HSE predicts that Zn substituting for Ga in Ni2GaO4 (I41/amd) (1 in 4) (remark: doubtful: it includes the strain energy of another functional's geometry) has a ΔE_sub of 1.93 eV.